DFT results

compound & symmetry & functional & result \\
\hline
Lu2SnS4 & Fd-3m & r2SCAN & density 5.40 g/cm³; energy above competing phases 76 meV/atom; cohesive energy 5.12 eV/atom \\
Pu3Rh9Pb2B4 & P6/mmm & PBE & density 12.32 g/cm³; energy above competing phases 2 meV/atom; cohesive energy 5.63 eV/atom; states at Fermi level 1.75 per eV per atom \\